Simulation summary

As measured, InVO4 (phase not stated) has a density of 4.61 g/cm³ (crystalline phase). Within DFT (r2SCAN), tetragonal indium vanadate (I41/a) is found to have a ρ_calc of 5.810 g/cc, an average nearest-neighbor distance of 1.811 Å, a unit-cell edge length a of 4.898 Å, a c of 10.95 Å and a mean nearest-neighbour (NN) distance of indium for a coordination number of 8 of 2.283 Å.

tetragonal YPd5Ga (P4/mmm) (on the lattice of YPd5Si) was studied in DFT-PBEsol, where its electronic DOS in a window of about ±0.2 eV centered on the Fermi energy equals 0.384 states/eV per atom.

Within WC, B2 NiMn (Pm-3m) is found to have an electronic DOS in a window of about ±0.2 eV centered on the Fermi energy of 0.776 states/eV per atom, a Fermi velocity averaged over the Fermi surface of 3.543 10⁵ m/s, an electron spin polarization in an energy window around EF of -59.67 % and a largest on-site spin moment of 3.513 μ_B.

rhombohedral ordered Sc0.5Al0.5N (R3m) (+1% biaxial strain in the (0001) plane) was studied in GLLB-SC, where its calculated bandgap equals 5.43 eV.

tetragonal LaAg4In2 (I4/mmm) was studied in DFT (r2SCAN), where its electronic DOS in a window of about ±0.2 eV centered on the Fermi energy equals 0.370 states/eV per atom.

Within DFT (LDA), Mo2CrS2Se4 (P3m1) (-3% biaxial strain in the (0001) plane) (remark: not the ground state; doubtful) is found to have a total energy per atom referenced to zero strain of 26.93 meV per atom and a mean in-plane stress σ∥ (positive = tensile) of -8.172 GPa.

Hf2TaMoS4Se4 (C2/m) was studied in r2SCAN+rVV10 (remark: not the ground state), where its net spin moment equals 0.23 Bohr magnetons per atom.

Within PET-OMat-S (machine-learned potential), tetragonal Mg4AuGa (I422) is found to have a VRH shear modulus G of 18.72 GPa, a Young's modulus E in the Hill approximation of 50.48 GPa, a single-crystal elastic constant C11 of 71.71 GPa, a single-crystal elastic constant C12 of 54.48 GPa, a single-crystal elastic constant C13 of 39.56 GPa and a single-crystal elastic constant C33 of 88.66 GPa.

hexagonal Ta4InC2P (P-6m2) was studied in MACE-MPA-0 (machine-learned potential) (remark: without LO-TO splitting), where its highest Γ-point phonon frequency equals 529 1/cm.

Within r2SCAN0+SOC, monoclinic Cd2ZnSTe2 (Cm) is found to have a calculated bandgap of 2.33 eV.

LaAuCu4 (F-43m) was studied in r2SCAN+SOC, where its electronic DOS in a window of about ±0.2 eV centered on the Fermi energy equals 0.460 states/eV per atom.

tetragonal LaNiRuGe2 (I-4m2) was studied in DFT (r2SCAN), where its atomic volume equals 18.1 Å^3/atom.

BaCuZnIn (R3m) was studied in TM (remark: doubtful: it includes the strain energy of another functional's geometry), where its formation energy per atom equals -0.13 eV/atom.

Within MACE-MPA-0 (machine-learned potential), tetragonal Zn4NiAu (P4/mmm) is found to have a formation energy per atom of -0.17 eV/atom.

Within MACE-MPA-0 (machine-learned potential), TaIrCo (P63/mmc) is found to have an incompressibility of 320 GPa.

tetragonal ZnPbP2 (I-42d) was studied in SevenNet-l3i5+D3(BJ) (machine-learned potential), where its single-crystal elastic constant C44 equals 30.97 GPa, its highest Γ-point phonon frequency of the simulation cell equals 305.0 1/cm, its Voigt-Reuss-Hill Poisson ratio ν_VRH equals 0.323, its longitudinal wave speed cL in a polycrystal equals 3.832 km/s, its transverse elastic wave velocity in the polycrystal equals 1.958 km/s and its Debye temperature from elastic constants equals 226.5 K.